Simulation summary

Compound; Space group; System; Theory; Energy relative to the unstrained cell [meV/atom]; Uniaxial stress, positive in tension [GPa]
ordered CoGe0.25Si0.75; #146; uniaxial [11-20] strain of +1%; LDA; 0.990; 2.973
ordered Sn0.5Ge0.5F4; #12; uniaxially strained by +2% along [010], zero transverse strain; PBE+D3(BJ); 3.750; 4.423